{"formula": "ZrMoS4", "sg": "#10", "xc": "DFT (LDA)", "remark": "doubtful: it includes the strain energy of another functional's geometry", "ΔE_f [eV/atom]": -1.12}
{"formula": "SnC3O8", "sg": "#12", "xc": "PBE0@PBE", "calculated smallest direct gap [eV]": 3.249}
{"formula": "Li2S (lithium sulfide)", "sg": "#225", "case": "lattice parameters set to Li2Se values", "xc": "PBE+D3(BJ)", "hole effective mass m_h* harmonically averaged over directions [m_e]": 0.759, "arithmetic mean of the Voigt and Reuss shear moduli [GPa]": 28.40, "isotropic Young's modulus in the Voigt–Reuss–Hill (VRH) scheme [GPa]": 61.45, "elastic stiffness constant C11 [GPa]": 65.36, "elastic stiffness constant C12 [GPa]": 4.05}
{"formula": "TaNb3Co8", "sg": "#160", "case": "-1.5% equibiaxial strain in (0001)", "xc": "DFT-PBEsol", "average volume per atom [Å3/atom]": 12.0}
{"formula": "Mo6IrPt", "sg": "#200", "xc": "PET-OMat-S (machine-learned potential)", "arithmetic mean of the Voigt and Reuss shear moduli [GPa]": 77.78, "isotropic Young's modulus in the Voigt–Reuss–Hill (VRH) scheme [GPa]": 212.0, "elastic stiffness constant C11 [GPa]": 390.2, "elastic stiffness constant C12 [GPa]": 191.1, "elastic stiffness constant C44 [GPa]": 65.90}
{"formula": "Sn2Ge5C", "sg": "#160", "xc": "DFT (LDA)", "average volume per atom [Å3/atom]": 21.4}
{"formula": "Al3GaSb2As2", "sg": "#35", "xc": "DFT-PBEsol", "remark": "doubtful", "average electron effective mass [m_e]": 0.12}
{"formula": "Zr3W3Bi2", "sg": "R32", "xc": "optB86b-vdW", "remark": "doubtful: it includes the strain energy of another functional's geometry", "ΔE_f [eV/atom]": 0.26}
{"formula": "NaZnCO3F", "sg": "P-6m2", "xc": "mBJ", "average electron effective mass [m_e]": 0.57}
{"formula": "Zr2TiPtSi4", "sg": "Pm", "case": "-3% biaxial strain in the (001) plane", "xc": "DFT-r2SCAN", "electronic density of states near the Fermi level (within about 0.2 eV) [states/eV per atom]": 0.444, "energy relative to the unstrained structure [meV per atom]": 22.60, "mean in-plane normal stress in the tension-positive convention [GPa]": -6.903}
{"formula": "AgY2Ge2", "sg": "#127", "xc": "DFT-PBE", "a-axis length [angstrom]": 7.158, "c [angstrom]": 4.275, "mass density [g/cm^3]": 6.533, "avg. NN distance r_NN [angstrom]": 2.761}
{"formula": "TaNbCN", "sg": "#25", "case": "+1.2% equibiaxial strain in (010)", "xc": "PET-OMat-S (machine-learned potential)", "lowest zone-center optical phonon frequency (negative if imaginary) [1/cm]": 162.0}
{"formula": "In2AlP3", "sg": "I-4m2", "xc": "DFT-PBE", "average volume per atom [Å3/atom]": 24.4}
{"formula": "Os (osmium)", "sg": "#194", "case": "ε_biax = +2.25% in the (0001) plane, all other strains zero", "xc": "DFT-PBEsol", "calculated energy gap [eV]": 0.00, "experiment": "unstrained Os (P63/mmc): band gap 0 eV (a metal, no gap)"}
{"formula": "Bi2FeAlO6", "sg": "R3", "xc": "LDA+U", "calculated energy gap [eV]": 1.72}
{"formula": "LiSbO2", "sg": "P4mm", "xc": "PBE+D3(BJ)", "ε_s": 14.9}
{"formula": "W2PtReS8", "sg": "#156", "xc": "DFT (LDA)", "electronic density of states near the Fermi level (within about 0.4 eV) [states/eV per atom]": 0.458, "highest spin magnetic moment among all atomic sites [Bohr magnetons]": 0.001}
{"formula": "FeBi", "sg": "Cmcm", "xc": "DFT-PBEsol", "remark": "not the ground state", "electronic density of states near the Fermi level (within about 0.4 eV) [states/eV per atom]": 1.235, "highest spin magnetic moment among all atomic sites [Bohr magnetons]": 2.334}
{"formula": "CdZnSn2O6", "sg": "#146", "case": "+2% equibiaxial strain in (10-10)", "xc": "DFT-PBEsol", "c [angstrom]": 14.71, "mass density [g/cm^3]": 6.801, "avg. NN distance r_NN [angstrom]": 2.066, "minimum distance from Sn to its nearest neighbors [angstrom]": 2.039, "longest Sn–X distance (X = first-shell neighbor) [angstrom]": 2.159, "strain perpendicular to the (10-10) plane [%]": -1.679}
{"formula": "WGeSi", "sg": "#107", "case": "+0.75% equibiaxial strain in (001)", "xc": "SevenNet-l3i5 (machine-learned potential)", "average volume per atom [Å3/atom]": 14.7}
{"formula": "ZrAgGe", "sg": "#139", "case": "-0.5% uniaxial strain parallel to [110]", "xc": "DFT-PBEsol", "electronic density of states near the Fermi level (within about 0.2 eV) [states/eV per atom]": 0.284, "energy relative to the unstrained structure [meV per atom]": 0.431, "uniaxial stress σ (positive in tension) [GPa]": -1.395}
{"formula": "WCrN", "sg": "#129", "case": "+2% [110] uniaxial strain, lateral dimensions fixed", "xc": "DFT-PBEsol", "electronic density of states near the Fermi level (within about 0.2 eV) [states/eV per atom]": 0.519, "energy relative to the unstrained structure [meV per atom]": 8.651, "uniaxial stress σ (positive in tension) [GPa]": 13.25}
{"formula": "wurtzite GaN", "sg": "P63mc", "case": "+2% uniaxial strain along [0001]", "xc": "GFN1-xTB (tight binding)", "energy relative to the unstrained structure [meV per atom]": 2.836, "uniaxial stress σ (positive in tension) [GPa]": 3.498}
{"formula": "Fe5Co3", "sg": "#229", "xc": "DFT-PBEsol", "total magnetic moment per atom [μB per atom]": 2.28}
{"formula": "SnPbSeTe", "sg": "#123", "case": "+3% uniaxial strain parallel to [001]", "xc": "rev-vdW-DF2", "average volume per atom [Å3/atom]": 33.1}
{"formula": "In3GaAlSb5", "sg": "Cm", "xc": "DFT-PBE", "minimum distance from Ga to its nearest neighbors [angstrom]": 2.693, "longest Ga–X distance (X = first-shell neighbor) [angstrom]": 2.741}
{"formula": "Hf2Nb", "sg": "#164", "case": "at 1 gigapascals", "xc": "DFT-PBEsol", "calculated energy gap [eV]": 0.00}
{"formula": "AgPt7", "sg": "#225", "xc": "GFN1-xTB (tight binding)", "lowest zone-center optical phonon frequency (negative if imaginary) [1/cm]": 80.77}
{"formula": "GeBiSbTe4", "sg": "#160", "case": "-1% equibiaxial strain in (0001)", "xc": "rev-vdW-DF2", "average volume per atom [Å3/atom]": 31.5}
{"formula": "BaSrZrSnO6", "sg": "#216", "xc": "DFT-PBEsol", "average volume per atom [Å3/atom]": 14.1}
{"formula": "KYS2", "sg": "#166", "case": "+3% [1-100] uniaxial strain, lateral dimensions fixed", "xc": "DFT-PBE", "lowest zone-center optical phonon frequency (negative if imaginary) [1/cm]": 90.48, "⟨ε_∞⟩": 4.726, "directionally averaged long-wavelength refractive index": 2.174}
{"formula": "diopside (calcium magnesium metasilicate)", "sg": "#15", "case": "+1% equibiaxial strain in (001)", "xc": "DFT (LDA)", "average electron effective mass [m_e]": 0.45}